According to DFT (r2SCAN), tetragonal Y2CoIr4Si3 (P-4m2, #115) has a d ln μ/d ln V of the magnetic moment μ of 0.69 and a bulk modulus under hydrostatic loading of 191 GPa.